{"compound": "NbS2", "space_group": "P63/mmc", "method": "r²SCAN+D3(BJ)", "electronic density of states near the Fermi level (within about 0.4 eV) [states/eV per atom]": 0.575}
{"compound": "Ti4Zn2ON", "space_group": "Amm2", "system": "1 + 1 superlattice", "method": "DFT (PBEsol)", "electronic density of states near the Fermi level (within about 0.4 eV) [states/eV per atom]": 0.587}
{"compound": "Ga2PtPdLa2N2", "space_group": "P-4m2", "system": "superlattice period 1 + 1", "method": "SCAN", "electronic density of states near the Fermi level (within about 0.4 eV) [states/eV per atom]": 0.301}
{"compound": "Ga2CuNi3Hf2", "space_group": "P3m1", "method": "DFT-LDA", "electronic density of states near the Fermi level (within about 0.4 eV) [states/eV per atom]": 0.525}